Q: What does SevenNet-l3i5 (machine-learned potential) give for AuAgBaF6 (No. 5)?
A: The volume is 19 Å³/atom.

Task: estimate the TASK result for AlNa2I3 (No. 71).
Answer: hole mass (harmonic mean over directions) 0.425 m_e